First-principles data

[r2SCAN+D4] PN3S2Cl4 (space group P1): density = 2.05 g/cm³, energy above competing phases = 284 meV/atom
[DFT-PBE] CeCuAl (space group P-62m): density = 6.41 g/cm³, energy above competing phases = 15 meV/atom, cohesive energy = 4.10 eV/atom, states at Fermi level = 2.28 per eV per atom